First-principles data

Calculations on Fe3GaSi2 in P4/mmm, tetragonal with r2SCAN meta-GGA yield a bulk elastic modulus of 249 GPa.

Calculations on CdGa4Sb4Se in Imm2 with r²SCAN+rVV10 yield a bulk elastic modulus of 54 GPa.

With r²SCAN+rVV10, we obtain for Ga5P3Se3 in Pmm2 a bulk elastic modulus of 63 GPa.

Calculations on σ-Nb2Rh with r2SCAN meta-GGA yield a bulk elastic modulus of 221 GPa.

With r2SCAN meta-GGA, we obtain for CaAu4Si2 in Cmmm a bulk elastic modulus of 104 GPa.

With r2SCAN meta-GGA, we obtain for Cs2ZrO3 in Cmcm, orthorhombic a bulk elastic modulus of 47 GPa.

Calculations on Ca7Ga3N2 in Cmmm, orthorhombic with r2SCAN meta-GGA yield a bulk elastic modulus of 49 GPa.

Calculations on Cs2PSe5 in P-1, triclinic with r²SCAN+rVV10 yield a bulk elastic modulus of 14 GPa.